crystal & symmetry & case & functional & calculated smallest direct gap [eV] \\
\hline
Ag$_2$Li$_2$TiS$_4$ & No. 121 & - & hybrid DFT (HSE06) & 3.220 \\
Hf$_2$ZrSnS$_8$ & No. 1 & 1 GPa & DFT (LDA) & 0.575 \\
lutetium(III) sulfide (Lu$_2$S$_3$) & No. 62 & +2% axial strain in the [001] direction & hybrid DFT (HSE06) & 1.577 \\
C$_{12}$H$_{10}$I$_2$ZnN$_2$O$_4$ & No. 2 & - & r2SCAN+rVV10 & 1.862 \\